Simulation summary

amorphous Ga-Zn oxide (Ga:Zn = 1:2), O atom (bonded to 4 Zn at 1.95 to 2.01 Å), defect-free, quenched sample 6
functional: r2SCAN with semicore states
remark: such values missed their lab check; a learned potential made the glass
¹⁷O quadrupolar coupling constant C_Q: 2.84 MHz